Computed values

SiSe3 (space group P21/c) | r2SCAN+rVV10 | mean atomic volume: 27.7 Å³ per atom
In4Fe3MnO12 (space group P6_3/mmc) | r2SCAN+U | calculated E_gap: 1.72 eV
CsAu (space group Fm-3m) | r2SCAN | magnetic moment per atom: 0.00 μB/atom
Ti2ZrSi (space group Cmcm) | r2SCAN | volumetric mass density: 5.06 g/cm3 | decomposition energy (negative if stable): 19 meV per atom | E_coh: 5.54 eV/atom | total density of states (TDOS) at EF: 0.75 per eV per atom
Sc2Co2Se5 (space group C2/m) | r2SCAN+rVV10 | volumetric mass density: 5.35 g/cm3 | decomposition energy (negative if stable): 141 meV per atom | E_coh: 4.64 eV/atom
Mn6SiB (space group Pmc2_1) | r2SCAN | magnetic moment per atom: 0.00 μB/atom
Ti2BeO4 (space group P2_1/c) | r2SCAN+U | mean atomic volume: 9.9 Å³ per atom
ScNi2BiO6 (space group R3) | r2SCAN+U | shear modulus: 79 GPa | E-modulus: 205 GPa